{"compound": "Hf₂AlSi₂", "space_group": "Immm, No. 71", "method": "HSE06", "E_form [eV per atom]": -0.69}
{"compound": "LaAuGa₂", "space_group": "R3̄m, No. 166", "system": "ε_biax = +3% in the (0001) plane", "method": "HSE06", "atomic volume [Å3/atom]": 22.9}